Simulation summary

DFT-LDA predicts that Ba$_2$Mg$_4$Au$_2$ZnCd (space group P4mm) (remark: doubtful: it includes the strain energy of another functional's geometry) has an E$_f$ of -0.37 eV/atom.